Crystal; Space group; System; Functional; Remark; Result
amorphous In-Ga-Zn-O (In:Ga:Zn = 1:3:2); -; Zn atom (bonded to 4 O at 1.95 to 2.00 Å), defect-free, quenched sample 8; r2SCAN with semicore states; "such values missed their lab check; a learned potential made the glass"; ⁶⁷Zn C_Q -17.6 MHz
amorphous Ga-Zn-O with Ga:Zn = 1:2; -; "Ga atom (bonded to 4 O; 3.60 Å from the defect) at an O vacancy with one H 2.4 Å away (charge -1; as H on metal; the missing O was bonded to 1 Ga and 3 Zn; the metals nearest to the vacant site are Zn at 1.6 Å, Ga at 1.8 Å, Zn at 2.0 Å, Zn at 2.5 Å and Zn at 3.5 Å)"; DFT (r2SCAN); "not checked against measurements; a learned potential made the glass; metals trap two of the electrons, and in HSE06 such forms are almost never as stable as charge +1; without the cell's charged background, about 0.2 eV higher per unit of positive charge; with the core hole its sign may differ"; "initial-state Ga 1s core-level shift (CLS) from the mean Ga binding energy in the defect-free film 0.25 eV; initial-state Ga 1s core-level binding energy shift relative to the same atom in the defect-free structure 0.02 eV"
W2N (fcc metal with ordered N in half of its octahedral holes)(001) / hcp Ru(0001) junction; -; listed from the bottom up, matched at 5:15 surface cells, strained by up to 1.8%, each crystal's close-packed rows turned from the last one's by 4°; LAK + Landauer transport; "the same calculation in r2SCAN missed its lab check on sharp joins of pure metals; an idealized interface; may not be converged"; "ASR (area-specific resistance) 1.81 fΩ m²; average electron backscattering probability at the interface for incidence from the lower W₂N 49.2 %; 1 − T̄ for electrons incident from the upper Ru (T̄ = mean transmission probability) 79.2 %; Landauer conductance per unit area 0.3550 ×10¹⁵ S/m²"
diamond-cubic germanium; -; C–Si complex (C_Ge–Si_Ge), at the measured lattice, charge 0, C3v symmetry; RPBE; -; defect bond length d_Si-C from a single-k-point calculation in the 64-site supercell 1.979 Å
the reaction HCOOH* → COOH* + H* on Mo(321) precovered with 7.2 Cl per nm²; -; 1.11 nm² cell; harmonic transition-state theory on RPBE//rev-vdW-DF2; "the barrier may be too high, as the path starts above the reactants' lowest state; any barrier to entering the layer is left out"; log₁₀ of the reaction probability per gas-surface collision at 300 °C, without blocking by the layer -10.8
bare (1̄11) surface of monoclinic HfO₂; -; "C atom (bonded to 3 H and N; one of 5 alike) of intact adsorbed ZrCp(NMe2)3, coverage 0.76 per nm²"; r2SCAN ΔSCF on r2SCAN+rVV10 geometries; its lab check passed, but had no case like this; C 1s core-level binding energy (CLBE, from the surface's pre-adsorption vacuum level, aligned to one measured peak) 290.42 eV
(010) β-Ga₂O₃ hydroxylated to 5.8 bridging and 5.8 terminal OH/nm²; -; "Ti atom (in C6H18N3Ti; bonded to 3 N, and to 3 O of the surface) of the adsorbed product of the step O-H* + Ti(NMe2)4 → O-Ti(NMe2)3* + HNMe2, coverage 0.73 per nm²"; r2SCAN+rVV10; the product may have lower forms; "shortest Ti–N bond length 1.91 Å; largest bond length d(Ti–N) 2.16 Å; distance from Ti to the nearest surface O atom 2.08 Å; maximum bond length r_max(Ti–O_surf) 2.14 Å; height above the topmost non-hydrogen atom of the adsorbate-free surface 0.4 Å"
cubic cobalt disilicide; No. 225; W–vacancy complex (Wᵢ–v_Co), in a hole beside the vacant site; DFT (r2SCAN); -; "point-defect relaxation volume from a 192-site supercell calculation 12.6 Å³; shortest defect–Si distance 2.42 Å; distance from the W defect atom to the center of the vacant site 2.56 Å; Bader charge on the W point-defect atom 0.13 e"
a shorted capacitor of wurtzite Ga0.67Sc0.33N (0001) between Zr-ended ZrB2(0001) electrodes; -; 8 cation planes thick, ordered alloy with zigzag chains of the rarer cation, AlB2-type ZrB2 strained to fit the film, single domain, at the interface that the polarization points away from; r2SCAN+rVV10; "not checked against measurements; an interface reacted"; "number of contacts per unit area between film N and electrode Zr atoms 31.7 per nm²; minimum N(film)–Zr(electrode) interatomic distance d_min 2.46 Å; average contact length d_avg from nitrogen in the film to zirconium in the electrode 2.53 Å; number of contacts per unit area between film Ga and electrode Zr atoms 21.1 per nm²; minimum Ga(film)–Zr(electrode) interatomic distance d_min 3.04 Å; average contact length d_avg from gallium in the film to zirconium in the electrode 3.06 Å"
C at the coincidence-site interface formed by joining Cu(111) to Mo(110); -; one solute atom per 1.11 nm², matched at 10:8 surface cells, rotated by 5.3°, Mo strained by 0.3% and -1.7%; RPBE; "the same calculation in r2SCAN missed its lab check; an idealized interface, with no sites tried inside the Mo; the conductor would break within itself first"; solute-induced change in the work of separation per solute atom in the Rice-Wang model, solute on the Mo side after fracture (negative = embrittling) -0.93 eV
amorphous In-Zn-O with In:Zn = 1:5; -; Zn atom (bonded to 4 O at 1.92 to 2.09 Å), defect-free, quenched sample 3; LAK on r2SCAN geometries; "such values missed their lab check; a learned potential made the glass"; ⁶⁷Zn C_Q -21.2 MHz
O_i near the m-HfO₂(001)/a-SiO₂ interface; -; 5.1 Å into the monoclinic HfO2 from interface 2, bonded to 3 Hf + 1 O at charge +2, bonded to 3 Hf at charge -2; HISS; "one site in one model; a metastable level in HSE06; the defect moves or rebonds away from this site; the same calculation in HSE06 missed its lab check"; "defect level (+1/0) measured from the valence band edge of monoclinic HfO₂ 1.15 eV; defect level (0/-1) measured from the valence band edge of monoclinic HfO₂ 2.72 eV; defect level (-1/-2) measured from the valence band edge of monoclinic HfO₂ 2.05 eV"